{"formula": "3R-molybdenum(IV) sulfide", "sg": "R3m, no. 160", "case": "Na_Mo", "xc": "HSE06 hybrid DFT", "remark": "a charge may not be stable", "lowest stable charge [e]": -3}